First-principles data

zinc-blende CdTe in F-43m, interstitial Pd; r2SCAN+rVV10; Bader charge of the Pd atom (defect charge +1): -0.19 e; Bader charge of the Pd atom (defect charge 0): -0.28 e
YAG (Y3Al5O12), point defect Pd(i); r2SCAN; Bader charge of the Pd atom (defect charge +4): 1.34 e; Bader charge of the Pd atom (defect charge +3): 1.09 e; Bader charge of the Pd atom (defect charge +2): 0.75 e; Bader charge of the Pd atom (defect charge +1): 0.34 e; Bader charge of the Pd atom (defect charge 0): -0.19 e
B-Ta2O5 in C2/c, point defect Pd(Ta); r2SCAN (remark: this charge state isn't settled); Bader charge of the Pd atom (defect charge +3): 1.65 e; Bader charge of the Pd atom (defect charge +2): 1.76 e; Bader charge of the Pd atom (defect charge +1): 1.70 e; Bader charge of the Pd atom (defect charge 0): 1.67 e; Bader charge of the Pd atom (defect charge -1): 1.65 e; Bader charge of the Pd atom (defect charge -2): 1.43 e
cubic La2O3 in Ia-3, point defect Pd(i); r2SCAN (remark: the guest may have taken a host atom's site); Bader charge of the Pd atom (defect charge -2): -0.95 e
O6 Pb2 Ti1 Zr1 in R3m, point defect Pd(Ti); r2SCAN; Bader charge of the Pd atom (defect charge 0): 1.56 e; Bader charge of the Pd atom (defect charge -1): 1.33 e; Bader charge of the Pd atom (defect charge -2): 1.08 e; Bader charge of the Pd atom (defect charge -4): 0.20 e